DFT results

orthorhombic (Pca2_1) Hf0.5Zr0.5O2(001) ferroelectric capacitor with Ti-terminated TiN(111) electrodes at zero bias, 10 cation planes thick, ordered alloy, rock-salt TiN strained to fit the film, abrupt single-domain model, polarization counted from cubic fluorite | PBEsol on r²SCAN+rVV10 geometries (remark: the same calculation in r2SCAN+rVV10 missed its lab check; includes any change in the interface's bonding) | switching-induced shift of the electron injection barrier (P away from minus toward the electrode) 0.42 eV